an O vacancy near the interface of amorphous HfO2 on amorphous InGaZn4O7, 0.6 Å into the amorphous InGaZn4O7 from interface 1 / r2SCAN meta-GGA (remark: one site in one model; one charge is only metastable; the glass itself may hold the carrier; the defect moves or rebonds away from this site; a lower state of another sort isn't counted; a lower structure may be missing; the same calculation in HSE06 missed its lab check) / trap energy E_T − E_V for the +2/0 transition, with respect to the a-InGaZn4O7 valence band: 2.16 eV